First-principles data

crystal	symmetry	method	result
Ag2LiSbS4	I-42m	PET-OMAD-S+D3(BJ) (machine-learned potential)	elastic tensor component C44 21.51 GPa; Poisson's ratio ν_H in the Hill approximation 0.369; v_L (polycrystal) 3.857 km s⁻¹; polycrystalline transverse sound velocity 1.756 km s⁻¹; Debye temperature from elastic wave velocities 210.8 K
ZnHg4Se2Te3	I-4m2, tetragonal	SevenNet-l3i5 (machine-learned potential)	elastic tensor component C44 17.47 GPa; Poisson's ratio ν_H in the Hill approximation 0.354; v_L (polycrystal) 2.812 km s⁻¹; polycrystalline transverse sound velocity 1.337 km s⁻¹; Debye temperature from elastic wave velocities 139.7 K
Gd4Fe3ReSi4	I-42m, tetragonal	PET-OMat-S (machine-learned potential)	elastic tensor component C44 34.52 GPa; Poisson's ratio ν_H in the Hill approximation 0.252; v_L (polycrystal) 3.749 km s⁻¹; polycrystalline transverse sound velocity 2.158 km s⁻¹; Debye temperature from elastic wave velocities 267.7 K
Co3Cu3C2	R32, rhombohedral	PET-OMat-S (machine-learned potential)	elastic tensor component C44 70.86 GPa; Poisson's ratio ν_H in the Hill approximation 0.343; v_L (polycrystal) 5.700 km s⁻¹; polycrystalline transverse sound velocity 2.786 km s⁻¹; Debye temperature from elastic wave velocities 429.3 K
VRh3	Pm-3m, cubic	DFT (PBEsol)	elastic tensor component C44 220.2 GPa; Poisson's ratio ν_H in the Hill approximation 0.245; v_L (polycrystal) 6.810 km s⁻¹; polycrystalline transverse sound velocity 3.956 km s⁻¹; Debye temperature from elastic wave velocities 552.4 K
TaMoCo10	R-3	SevenNet-l3i5 (machine-learned potential)	elastic tensor component C44 57.75 GPa; Poisson's ratio ν_H in the Hill approximation 0.362; v_L (polycrystal) 5.311 km s⁻¹; polycrystalline transverse sound velocity 2.471 km s⁻¹; Debye temperature from elastic wave velocities 365.7 K
Ni2Cu2Al3	I4mm, tetragonal	PET-OMat-S (machine-learned potential)	elastic tensor component C44 103.9 GPa; Poisson's ratio ν_H in the Hill approximation 0.339
MnFe2PtPd2	P4mm, tetragonal	MACE-MPA-0 (machine-learned potential)	elastic tensor component C44 98.44 GPa; highest Γ-point phonon frequency of the simulation cell 230.6 1/cm; Poisson's ratio ν_H in the Hill approximation 0.313; v_L (polycrystal) 4.837 km s⁻¹; polycrystalline transverse sound velocity 2.524 km s⁻¹; Debye temperature from elastic wave velocities 345.6 K